DFT results

DFT-HSE06 gives a thin film exposing the (110) face of Y$_3$Au$_2$Zn (roughly 13 Å in thickness, outermost Au sites occupied by Ag) a work function Φ of 3.45 eV. HSE12s predicts that the (10$\bar{1}$0) facet of ZrPtSi (P6$_3$mc, #186) (slab thickness = 14.6 Å) has a work function Φ of 4.95 eV. DFT-HSE06 predicts that the (100) surface of MgLaPd2Al (P4/nmm) (12.8 Å film) (remark: doubtful: it includes the strain energy of another functional's geometry) has a surface energy σ of 1.03 J m-2. DFT-PBEsol gives PbGe$_5$Se$_6$ (P$\bar{6}$2m, #189) (remark: doubtful: the cell and its end members may not have kept one structure) a mixing energy relative to PbSe and GeSe in the P63/mmc structure of 14.72 meV/atom.